Simulation summary

NiCo₂ScC (space group #123), neutral cobalt-on-scandium antisite, 30-atom cell, from the pure elements by PET-OMat-S (machine-learned potential) → formation energy 2.74 eV
ZnSn₂PbS₄ (space group #8), neutral tin vacancy defect (3-fold site), 32-atom cell, from the pure elements by PBEsol+D3(BJ) (remark: doubtful: it includes the strain energy of another functional's geometry) → formation energy 2.34 eV
AlCo₆Ta (space group #187), neutral cobalt vacancy defect (site 2 of 2), 24-atom cell, from the pure elements by r2SCAN → formation energy 1.10 eV
Ni₂IrHf₅ (space group #69), neutral nickel-on-hafnium antisite (15-fold site), 32-atom cell, from the pure elements by LDA (remark: doubtful: it includes the strain energy of another functional's geometry) → formation energy 1.40 eV
Zn₄Mg₆Sr (space group #187), neutral magnesium vacancy defect (11-fold site), 33-atom cell, from the pure elements by r²SCAN+D3(BJ)-ATM → formation energy 1.41 eV
Ni₂PtCo (space group #123), neutral nickel-on-platinum antisite, 32-atom cell, from the pure elements by SevenNet-0 (machine-learned potential) → formation energy 0.46 eV
SnTiScN (space group #164), neutral scandium vacancy defect, 32-atom cell, from the pure elements by r2SCAN → formation energy 3.26 eV
ZrCr2Al4 (space group I4/mmm), neutral Al-on-Cr antisite, 28-atom cell, from the pure elements by OFR2 (remark: doubtful: it includes the strain energy of another functional's geometry) → formation energy -0.10 eV